Computed values

r2SCAN+rVV10 gives rhombohedral Al$_{2}$Tl$_{2}$Cd$_{2}$Ti$_{9}$C$_{5}$ in R3m a formation energy of -0.69 eV/atom.

r2SCAN+rVV10 gives 3R-NbSe2 in R3m a formation energy of -1.01 eV/atom.

PBEsol predicts that tetragonal In$_{2}$CuKS$_{4}$ in I$\bar{4}$2m has a formation energy of -0.60 eV/atom.

r2SCAN predicts that Ag3NbSe4 in P-42m (no spin) has a formation energy of -0.46 eV/atom.

r2SCAN+rVV10 predicts that orthorhombic W$_{3}$AlTe$_{6}$ in Imm2 has a formation energy of -0.01 eV/atom.

r2SCAN gives Ca2CoSi in R3m a formation energy of -0.27 eV/atom.

r2SCAN predicts that monoclinic Mn$_{7}$NiO$_{16}$ in P2/m has a formation energy of -1.85 eV/atom.

r2SCAN predicts that cubic TiNi$_{2}$Ge in Fm$\bar{3}$m has a formation energy of -0.50 eV/atom.

r2SCAN predicts that tetragonal FeTa$_{4}$Si in P4/mcc has a formation energy of -0.31 eV/atom.

r2SCAN gives triclinic Bi$_{3}$Pt$_{4}$Sb$_{5}$ in P$\bar{1}$ a formation energy of -0.42 eV/atom.

r2SCAN predicts that orthorhombic WMgYO$_{5}$ in Pbam has a formation energy of -2.97 eV/atom.

r2SCAN predicts that monoclinic Hf$_{12}$K$_{6}$N$_{17}$ in P2/m has a formation energy of -1.54 eV/atom.